First-principles data

We ran r²SCAN on PbHg2Se2Te (P3m1) (remark: doubtful) and found that its mean distance to the nearest neighbour is 2.956 Å and its lattice constant c is 10.33 Å.
When tetragonal VS2 (P42/mnm, tetragonal) (+1.12% shear, axes [001] and [110]) is calculated with r²SCAN, the mean distance to the nearest neighbour is 2.289 Å, the shortest distance from S to its first shell of neighbours is 2.286 Å and the longest distance from S to its first shell of neighbours is 2.393 Å.
When tetragonal CrRb2Cl2Br2 (I4/mmm, tetragonal) (constrained to the Rb2MgCl2Br2 lattice) is calculated with PBEsol, the mean distance to the nearest neighbour is 2.777 Å and the mean distance from the Cr site to its 6 nearest neighbours is 2.529 Å.
When SrCa3Ag4 (P3m1) (on the lattice of SrCa3Cu4) is calculated with r²SCAN, the mean distance to the nearest neighbour is 2.770 Å and the mean distance from the Ag site to its 3 nearest neighbours is 2.594 Å.
When Ta2Ru4NiPt (P4/mmm) (on the lattice of Ta2Ru4CoNi) is calculated with r²SCAN, the mean distance to the nearest neighbour is 2.655 Å and the mean distance from the Pt site to its 12 nearest neighbours is 2.714 Å.
We ran PBEsol on orthorhombic PbPd (Pnma, orthorhombic) (constrained to the PdSn lattice) and found that its mean distance to the nearest neighbour is 2.689 Å and its mean distance from the Pb site to its 6 nearest neighbours is 2.741 Å.
When monoclinic ReTa4Te10 (Cm, monoclinic) (under biaxial strain of +2% in the (001) plane, other dimensions fixed) is calculated with r²SCAN+rVV10, the mean distance to the nearest neighbour is 2.763 Å, the shortest distance from Re to its first shell of neighbours is 2.696 Å and the longest distance from Re to its first shell of neighbours is 2.739 Å.
We ran HSE06 on trigonal PdCsO6Br (P312, trigonal) (under biaxial strain of +2.25% in the (11-20) plane, other dimensions fixed) and found that its mean distance to the nearest neighbour is 1.960 Å, its shortest distance from Pd to its first shell of neighbours is 1.986 Å and its longest distance from Pd to its first shell of neighbours is 2.000 Å.
We ran PBEsol on orthorhombic Ni4Pt4CoFe3 (Pmm2, orthorhombic) (+3.6% shear, axes [001] and [100]) and found that its mean distance to the nearest neighbour is 2.526 Å, its shortest distance from Pt to its first shell of neighbours is 2.511 Å and its longest distance from Pt to its first shell of neighbours is 2.698 Å.
We ran PBEsol on monoclinic TaBiSr2O6 (C2/m, monoclinic) (constrained to the Ba2BiTaO6 lattice) and found that its mean distance to the nearest neighbour is 2.162 Å and its mean distance from the Sr site to its 5 nearest neighbours is 2.609 Å.
When hexagonal CuLaGe (P63/mmc, hexagonal) (constrained to the YbCuGe lattice) is calculated with PBEsol, the mean distance to the nearest neighbour is 2.634 Å and the mean distance from the La site to its 14 nearest neighbours is 3.031 Å.
When monoclinic SnNaF2Br (P21/m, monoclinic) (constrained to the NaSnF2Cl lattice) is calculated with HSE06, the mean distance to the nearest neighbour is 2.324 Å and the mean distance from the Br site to its 9 nearest neighbours is 3.171 Å.
When Sc2CI2 (P-3m1) (-1.5% biaxial strain in the (0001) plane, other dimensions held) is calculated with HSE06+D3, the mean distance to the nearest neighbour is 2.594 Å, the shortest distance from Sc to its first shell of neighbours is 2.381 Å and the longest distance from Sc to its first shell of neighbours is 2.381 Å.
When rhombohedral Ga2In3P5 (R-3m, rhombohedral) (constrained to the In3Al2P5 lattice) is calculated with r²SCAN, the mean distance to the nearest neighbour is 2.630 Å and the mean distance from the Ga site to its 6 nearest neighbours is 2.576 Å.
We ran r²SCAN on tetragonal SnIn4Au3 (P4mm, tetragonal) (constrained to the Cu3In4Sn lattice) and found that its mean distance to the nearest neighbour is 2.932 Å and its mean distance from the Au site to its first shell of neighbours is 3.013 Å.
When orthorhombic Pb2CdMgO4 (Pmm2, orthorhombic) (constrained to the MgCdSn2O4 lattice) is calculated with r²SCAN+D3(BJ), the mean distance to the nearest neighbour is 2.063 Å and the mean distance from the Pb site to its 4 nearest neighbours is 2.272 Å.
We ran r²SCAN on tetragonal PtRu4V5 (P4/mmm, tetragonal) (constrained to the V5Ru4Co lattice) and found that its mean distance to the nearest neighbour is 2.565 Å and its mean distance from the Pt site to its 14 nearest neighbours is 2.791 Å.
We ran PBEsol on triclinic SrC2 (P-1, triclinic) (constrained to the CaC2 lattice) and found that its mean distance to the nearest neighbour is 1.685 Å and its mean distance from the Sr site to its 10 nearest neighbours is 2.736 Å.
When trigonal Al3PtNi2 (P3m1, trigonal) (under biaxial strain of +1% in the (10-10) plane, other dimensions fixed) is calculated with r²SCAN, the mean distance to the nearest neighbour is 2.480 Å, the shortest distance from Ni to its first shell of neighbours is 2.427 Å and the longest distance from Ni to its first shell of neighbours is 2.799 Å.
When β-Sn (I41/amd) (+4.5% shear strain between [110] and [001]) is calculated with r²SCAN, the mean distance to the nearest neighbour is 3.032 Å, the shortest distance from Sn to its first shell of neighbours is 3.032 Å and the longest distance from Sn to its first shell of neighbours is 3.216 Å.
We ran PBEsol on hexagonal Bi2FeY6 (P-62m, hexagonal) (constrained to the Y6FeSb2 lattice) and found that its mean distance to the nearest neighbour is 3.015 Å and its mean distance from the Bi site to its 9 nearest neighbours is 3.212 Å.
When cubic NiTa3 (Pm-3n, cubic) (constrained to the Ta3Ru lattice) is calculated with r²SCAN, the mean distance to the nearest neighbour is 2.646 Å and the mean distance from the Ni site to its 12 nearest neighbours is 2.874 Å.
We ran r²SCAN on rhombohedral Hf2Nb2C3 (R3m, rhombohedral) (constrained to the Cr2Hf2C3 lattice) and found that its mean distance to the nearest neighbour is 2.137 Å and its mean distance from the Nb site to its first shell of neighbours is 2.149 Å.
When rhombohedral V3PO7 (R3m, rhombohedral) (120° spin structure) is calculated with PBEsol, the mean distance to the nearest neighbour is 1.726 Å.